DFT results

Q: What does PBEsol give for a Mo_Al^{0} center (next to 8 Al, 2 Nb and 2 Ti) in tetragonal TiNbMo2Al12 (I4/mmm) (calculated in a cell of 32 atoms)?
A: The density of states within about 0.4 eV of the Fermi level is 0.436 states/eV per atom.

Q: What does LDA+U give for a (11-20) slab of hexagonal V2SiN2S2 (P-6m2) (7.5 Å thick film) (remark: doubtful: it includes the strain energy of another functional's geometry)?
A: The surface energy is 1.87 J/m2.